Computed values

hydroxylated α-cristobalite SiO2(101) (single silanols, 4.9 OH/nm²), Zn atom (in C6H18SbSi2Zn; bonded to Sb, and to O of the surface) of the adsorbed product of the step O-ZnCl* + Sb(SiMe3)3 → O-Zn(Sb(SiMe3)2)* + SiMe3Cl (earlier: ZnCl2 binds at O-H and loses Cl as HCl), surface concentration Γ = 0.61 nm⁻² | r²SCAN ΔSCF on r²SCAN+rVV10 geometries (remark: not checked against measurements; the product may have lower forms) | initial-state part of BE(Zn 2p3/2) − BE(2p3/2 of Zn bonded to 2 Cl in ZnCl2 gas): -1.36 eV